hexagonal Ba5Ni5Bi [P-6m2, #187] / r²SCAN / largest atom-resolved magnetic moment: 0.48 μB / μ0M: 0.06 T / abs((N_↑ − N_↓)/(N_↑ + N_↓)) at EF: 13 % / lowest energy among non-FM spin configurations, referenced to FM: 0.0 meV per magnetic atom
monoclinic Na2Ni2TiO5 [Cm, #8] / r2SCAN+U / largest atom-resolved magnetic moment: 1.66 μB / μ0M: 0.00 T / lowest energy among non-FM spin configurations, referenced to FM: -12 meV per magnetic atom